Calculated properties

AuBa₂Sb (P4/mmm)
functional: PBEsol
elastic stiffness coefficient c13: 27.15 GPa
elastic stiffness coefficient c33: 58.95 GPa
elastic stiffness coefficient c44: 19.71 GPa
orientationally averaged unscreened plasma frequency: 2.752 eV
basal-plane Drude plasma energy ħω_p: 1.882 eV
Drude plasma energy ħω_p along the c axis: 3.954 eV